We ran r2SCAN on RbBaC2O6 in C2/c, No. 15 and found that its minimum C–O interatomic distance is 1.27 Å, its minimum Ba–O interatomic distance is 2.68 Å and its minimum Rb–O interatomic distance is 2.99 Å.
When PaBaRb2S4 in P2/m, No. 10 is calculated with r2SCAN+rVV10, the minimum Pa–S interatomic distance is 2.71 Å, the minimum Ba–S interatomic distance is 3.09 Å and the minimum Rb–S interatomic distance is 3.26 Å.
We ran r2SCAN on Nb2Ti2C3 in C2/m, No. 12 and found that its real part of the relative permittivity at 633 nm is 2.1 and its optical dielectric constant (imaginary part, 633 nm) is 19.
We ran r2SCAN on Ca2VN3 in Cmce and found that its 3d orbital population per V atom (occupied states) is 3.2, its vanadium 3d band centre (filled states only, valence band top at zero) is -3.03 eV, its 2p orbital population per N atom (occupied states) is 4.4 and its nitrogen 2p band centre (filled states only, valence band top at zero) is -2.17 eV.
When the 119Sn nuclear gamma resonance (NGR) spectrum of Sn2BaBrF5 in P4/nmm, No. 129 is calculated with r2SCAN, the mean IS (vs. CaSnO3 or SnO2) is 4.05 mm/s.
When KBeH3 in P21/c is calculated with r2SCAN, the electron band mass is 1.00 m0.
We ran r2SCAN+rVV10 on C3H2AgN3O3 in P21/c, No. 14 and found that its Ag-site Vzz is -8.40 ×10²¹ V/m² and its EFG asymmetry (Ag) is 0.78.
We ran r2SCAN+rVV10 on BiCl2F in Immm, No. 71 and found that its average volume per atom is 25.3 Å^3/atom.
When AgZrSnS4 in Imma is calculated with r2SCAN, the reflectance at 450 nm is 30 %, the reflectance at 550 nm is 25 %, the reflectance at 633 nm is 28 % and the reflectance at 650 nm is 30 %.
We ran r2SCAN+U on MnBa3Sb2O9 in P-3m1, No. 164 and found that its ratio of bulk modulus to shear modulus is 1.70, its longitudinal wave speed cL is 6.02 km/s, its shear wave velocity is 3.45 km/s, its mean sound velocity vm is 3.84 km/s, its Debye temperature (ΘD) is 474 K and its κph,min is 1.2 W/(m·K).
We ran r2SCAN on PrLi3P2 in P-3m1, No. 164 (remark: 4f levels left out) and found that its energy above the hull (EAH) is 0.0 meV per atom and its mass per unit volume is 3.55 g cm⁻³.
When C7H3NO4Pb in P21/c is calculated with r2SCAN+rVV10, the ratio of bulk modulus to shear modulus is 3.15, the longitudinal wave speed cL is 3.20 km/s, the shear wave velocity is 1.51 km/s, the mean sound velocity vm is 1.70 km/s, the Debye temperature (ΘD) is 225 K and the κph,min is 0.69 W/(m·K).